Calculated properties

According to PBEsol ΔSCF on r2SCAN+rVV10 geometries, a C atom (in a molecule with no bond to the surface; bonded to 3 H and N; C-N 1.45 Å; one of 7 alike) of intact adsorbed Sn(NMe2)4 on α-cristobalite SiO2(101) with 2.4 OSiMe3 and 2.4 OH per nm² (coverage 0.61 per nm²) (remark: its lab check passed, but had no case like this; one of several forms of this termination; at best metastable, as a reacted form is lower) has a C 1s BE (vs. E_vac of the adsorbate-free surface, one-point calibration to experiment) of 290.40 eV.
At the r2SCAN ΔSCF on r2SCAN+rVV10 geometries level, a C atom (bonded to 3 H and C; one of 8 alike) of intact adsorbed Hf(OiPr)4 on clean Mo(110) (adsorbed at an areal density of 0.65/nm²) (remark: its lab check passed, but had no case like this) shows an EB(C 1s) (EF = 0, calibrated to one experimental line) of 284.88 eV.
According to HSE06 ΔSCF on r2SCAN+rVV10 geometries, a C atom (in C4H10AlO; bonded to H, O and 2 C) of the adsorbed product of the step O-H* + AlMe2(OiPr) → O-AlMe(OiPr)* + CH4 on hydroxylated anatase TiO₂(001) surface (4.7 terminal OH/nm²) (adsorbed at an areal density of 0.78/nm²) (remark: its lab check passed, but had no case like this; the real surface's full reconstruction is left out; the product may have lower forms) has a C 1s BE (vs. E_vac of the adsorbate-free surface, one-point calibration to experiment) of 291.73 eV.
At the PBEsol ΔSCF on r2SCAN+rVV10 geometries level, a C atom (in C5CrO5; bonded to O and Cr; one of 5 alike) of the adsorbed product of the step Cr(CO)6 → Cr(CO)5* + CO on β-Si₃N₄(0001) (6.0 NH₂/nm², 6.0 NH/nm²) (adsorbed at an areal density of 0.67/nm²) (remark: its lab check passed, but had no case like this; the product may have lower forms; less sure, as electrons probably drifted into a level that the hole pulls down) shows a C 1s BE (vs. E_vac of the adsorbate-free surface, one-point calibration to experiment) of 290.84 eV.
According to PBEsol ΔSCF on r2SCAN+rVV10 geometries, a C atom (bonded to H and 2 C; one of 5 alike) of intact adsorbed (benzene)(1,3-cyclohexadiene)ruthenium on Ru(0001)-p(2×2)-O (θ = 1/4, hcp sites) (adsorbed at an areal density of 0.99/nm²) (remark: its lab check passed, but had no case like this; partly dissociated, with a bond stretched by over 18%; at best metastable, as a reacted form is lower) has an EB(C 1s) (EF = 0, calibrated to one experimental line) of 284.05 eV.
According to RPBE ΔSCF on r2SCAN+rVV10 geometries, a C atom (bonded to 3 H and C; 3.5 Å above the adsorbate-free surface's top heavy atom; one of 2 alike) of intact adsorbed dicobalt hexacarbonyl tert-butylacetylene on bare Cu(111) (coverage 0.67 per nm²) (remark: its lab check passed, but had no case like this; partly dissociated, with a bond stretched by over 18%) has an EB(C 1s) (EF = 0, calibrated to one experimental line) of 284.03 eV.
According to HSE06 ΔSCF on r2SCAN+rVV10 geometries, a C atom (bonded to 2 H, C and Al; C-C 1.54 Å, C-Al 1.98 Å) of intact adsorbed AlEt3 on hydroxylated monoclinic ZrO2(-111), with 4.5 bridging OH per nm² (coverage 0.75 per nm²) (remark: its lab check passed, but had no case like this; a bond of the surface opens) has a C 1s BE (vs. E_vac of the adsorbate-free surface, one-point calibration to experiment) of 287.64 eV.
At the r2SCAN ΔSCF on r2SCAN+rVV10 geometries level, a C atom (in C4H11O3Si; bonded to 2 H, O and C; one of 2 alike) of the adsorbed product of the step O-Si(OEt)3* + H2O → O-Si(OH)(OEt)2* + EtOH (earlier: Si(OEt)4 binds at O-H and loses OEt as EtOH) on hydroxylated monoclinic HfO₂(1̄11) surface (2.3 terminal OH/nm², 2.3 bridging OH/nm²) (adsorbed at an areal density of 0.76/nm²) (remark: its lab check passed, but had no case like this; the product may have lower forms) shows a C 1s BE (vs. E_vac of the adsorbate-free surface, one-point calibration to experiment) of 291.22 eV.
According to RPBE ΔSCF on r2SCAN+rVV10 geometries, a C atom (in C4O4W; bonded to O and W, and to 3 Ta of the surface; C-O 1.43 Å, C-W 2.15 Å, C-surface Ta 2.21 to 2.45 Å) of the adsorbed product of the step W(CO)5* → W(CO)4* + CO* (earlier: W(CO)6 dissociates at its bond to CO) on bare Ta(110) (coverage 0.81 per nm²) (remark: its lab check passed, but had no case like this; the product may have lower forms) has an EB(C 1s) (EF = 0, calibrated to one experimental line) of 284.15 eV.